{"compound": "Ni1 Pd2 Pt1", "space_group": "P4/mmm", "method": "r2SCAN", "Pd-site field-gradient asymmetry parameter": 0.27}
{"compound": "H4 Li3 Rh1", "space_group": "Cmcm", "system": "at 300 K", "method": "r2SCAN", "median heat-carrier MFP [nm]": 13}